Calculated properties

| compound | space group | system | functional | ΔE_sub [eV] |
|---|---|---|---|---|
| CaB₂C₂ | I4/mcm | point defect In_Ca, substituted fraction x = 1/8 | r²SCAN | 4.60 |
| intermetallic V₆PtIn | Pm-3 | point defect Pd_Pt, substituted fraction x = 1/4 | r²SCAN | 1.48 |